Calculated properties

Compound, Symmetry, Case, Theory, Remark, Result
the gas-phase reaction In(tBu)Cl2 → InHCl2 + Me2C=CH2, -, -, transition-state theory on r2SCAN-D4//PBE0-D3(BJ), not checked against measurements, log10 of the high-pressure rate constant in s⁻¹ (200 °C) -10.0; log10 of the high-pressure rate constant in s⁻¹ (300 °C) -6.0; log10 of the high-pressure rate constant in s⁻¹ (400 °C) -3.2
"In-Ga-Zn oxide (amorphous, 3:2:1 metal atomic ratio)", -, "O atom (bonded to 3 In and 1 Zn at 1.94 to 2.41 Å), no defects, quench #2", LAK on r2SCAN geometries, such values missed their lab check; a learned potential made the glass, quadrupole coupling C_Q of ¹⁷O 2.27 MHz
decomposition of adsorbed Si(CH3)(OH) to adsorbed CH3 and adsorbed SiOH on the Ru(0001) surface, -, -, r2SCAN+rVV10//rev-vdW-DF2, not checked against measurements, reaction energy (each species adsorbed separately) -0.35 eV
amorphous In-Ga-Zn oxide (In:Ga:Zn = 2:1:1), -, "O atom (bonded to 2 In, 1 Ga and 1 Zn; 2.52 Å from the defect) at an O vacancy holding one H (charge -1; as H on metal; the missing O was bonded to 2 In and 2 Zn; nearest metals Zn at 1.5 Å, Zn at 2.1 Å, In at 2.5 Å, In at 2.5 Å and In at 2.9 Å)", DFT-r2SCAN, "such values missed their lab check; a learned potential made the glass; it may ionize in a larger cell; metals trap two of the electrons, and in HSE06 such forms are almost never as stable as charge +1; includes a lasting rearrangement of the glass", quadrupole coupling C_Q of ¹⁷O -2.91 MHz; field-gradient asymmetry η 0.40
one Mo atom on a free-standing pristine TaS2 monolayer with the trigonal prismatic 1H structure, -, at the highest point of the minimum-energy path through the sheet, rev-vdW-DF2, -, distance from the sheet's mid-plane 1.06 Å; Bader charge of Mo 0.88 e; Hirshfeld moment of Mo 0.00 μB; net spin moment 0 μB; shortest Mo-S distance 2.20 Å; shortest Mo-Ta distance 2.76 Å
OH-terminated amorphous Al2O3 (7.2 OH nm⁻²), -, "1,2,4-triazole adsorbed, A = 1.11 nm² per cell", transition-state theory on optB88-vdW//r2SCAN+rVV10, not checked against measurements; includes a surface proton's move; one patch of a glass that a learned potential made; the slab has a lower form, Arrhenius activation energy of molecular desorption (250 °C) 1.45 eV; log10 of the rate constant of molecular desorption in s⁻¹ (150 °C) 0.6; log10 of the rate constant of molecular desorption in s⁻¹ (250 °C) 4.0; log10 of the rate constant of molecular desorption in s⁻¹ (350 °C) 6.2; log10 of the rate constant of molecular desorption in s⁻¹ (450 °C) 7.8
AlN in the NaCl (B1) structure with 12.5% silicon on the metal sites and compensating metal vacancies on 4.17% of them, -, "cell and ions relaxed to zero stress, single Al40Si6N48 SQS cell", DFT-PBEsol, not checked against measurements, lattice constant a 4.024 Å
gas-phase electron-impact dissociative ionization e + Nb(SH)3 → Nb(SH)2⁺ + SH + 2e, -, -, ωB97M-V//ωB97X-D3(BJ), not checked against measurements; the neutral has a lower form, thermochemical threshold energy at 0 K 10.86 eV
zinc-blende Ge0.5Si0.5, F-43m, palladium incorporated on the silicon sublattice (PdSi), DFT-r2SCAN, -, "distance from the Pd atom to its nearest neighbour, Ge (charge 0) 2.37 Å; displacement of the Pd atom from the lattice site (charge 0) 0.23 Å"
"bare cubic TaN(100), distorted", -, "N atom (in N2; bonded to N, and to Ta of the surface) of reacted N2O (split into N2 (on Ta) and O (on Ta)), coverage 0.65 per nm²", RPBE ΔSCF on r2SCAN+rVV10 geometries, "not checked against measurements; the thin slab distorts; the surface is metastable, as it has a lower form; the slab is probably too thin, so it may be 0.4 eV off; other products may be lower", "core-level N 1s binding-energy shift (relative to N bonded to N in gaseous N2O, after adding the adsorbate-free surface's work function) -5.11 eV"
Mo(110) (clean surface), -, "reaction Hf(NMe2)4 → Hf(NMe2)3* + NMe2* (Hf(NMe2)4 = tetrakis(dimethylamido)hafnium) at a full inhibitor layer of ethanol (bound by EtOH → C2H5O* + ½ H2; 5.9 per nm²), less one molecule per cell,, A = 1.54 nm² per cell", rev-vdW-DF2//r2SCAN+rVV10, "not checked against measurements; a product has no bond to the surface, and might desorb; the inhibitors move aside, over an unknown barrier; the reference layer relaxed to a lower form", reaction energy (from the separated reactants to the adsorbed products) 1.43 eV
"dried amorphous SiO2, with strained, exposed Si and 1.4 free OH per nm²", -, "O atom (bonded to C, and to Si of the surface) of intact adsorbed benzaldehyde, coverage 0.69 per nm²", r2SCAN ΔSCF on r2SCAN+rVV10 geometries, "its lab check passed, but had no case like this; one small patch, and a learned potential made the glass; the surface is metastable, as it has a lower form; at best metastable, as a reacted form is lower", "core-level O 1s binding energy (from the vacuum level of the adsorbate-free surface, calibrated to one measured line) 539.35 eV; core-level O 1s binding-energy shift (relative to the substrate's own line) 1.18 eV; initial-state part of the O 1s shift (relative to the substrate's own line) 1.83 eV; final-state (screening) part of the O 1s shift (relative to the substrate's own line) -0.65 eV"
bixbyite In2O3, Ia-3, "S on O's site next to a vacancy of O, in the lowest form on its migration path", DFT-HSE06, a rival form or path lies close; not checked against measurements, "relaxation volume (charge +2, Fermi level at the valence band top) 11.3 Å³; relaxation volume (charge +2, Fermi level at the conduction band bottom) 23.2 Å³"
beta-Ga2O3, -, "missing gallium atom (VGa), charge +2, spin 3/2, on the Ga site with 4 O at a mean 1.84 Å, about C1 symmetry, nucleus: O with 2 Ga at 1.98 to 2.00 Å, with the most spin", PBEsol on HSE06 geometries, "a lower, rearranged state exists; the state is in doubt; the ground state is unsure", isotropic ¹⁷O hyperfine coupling a -8.81 MHz; axial ¹⁷O hyperfine coupling b (A∥ = a + 2b) -38.1 MHz; quadrupole coupling eQVzz/h of ¹⁷O -11.6 MHz; net spin on the atom (in its Voronoi cell) 0.817 electrons
gaseous Al(O2CH)3⁻, -, "doublet, rearranged, anion of: tris(formato)aluminium", ωB97X-D3(BJ), the ion is at best metastable, zero-point energy 1.931 eV
amorphous oxide of In and Ga in the atomic ratio 1:1, -, "Ga atom (bonded to 4 O; 2.82 Å from the defect) at interstitial H (charge -1; as a hydroxyl; nearest metals Ga at 2.4 Å, In at 2.6 Å, In at 2.7 Å, Ga at 2.8 Å and Ga at 2.9 Å)", DFT-r2SCAN, "not checked against measurements; a learned potential made the glass; the structure isn't a minimum in HSE06; metals trap two of the electrons, and in HSE06 such forms are almost never as stable as charge +1; includes a lasting rearrangement of the glass; without the cell's charged background, about 0.2 eV higher per unit of positive charge; with the core hole its sign may differ", initial-state Ga 1s binding-energy shift (relative to its element's mean in the defect-free film) -0.18 eV; initial-state Ga 1s binding-energy shift (relative to the same atom without the defect) 0.00 eV